First-principles data

1. ScAg₅ in C2/m: r2SCAN volume 17.9 Å³ per atom